When Te-site Sb (Sb(Te)) (site 3 of 3) in trigonal ordered TiS0.5Se0.75Te0.75 (P3m1, #156) (1/9 substitution) is calculated with PBE+D3(BJ), the energy of substitution is 0.83 eV.
We ran MACE-MPA-0 (machine-learned potential) on Al substituting for B in w-BN (P63mc) (1 in 24) and found that its energy of substitution is 2.57 eV.
We ran PBE+D3(BJ) on I substituting for S (next to 3 Ta) in TaWS4 (P-6m2) (1 in 16) and found that its energy of substitution is 0.64 eV.
When Al substituting for Ge in A15 V3Ge (Pm-3n) (1 in 8) is calculated with PBEsol, the energy of substitution is 1.06 eV.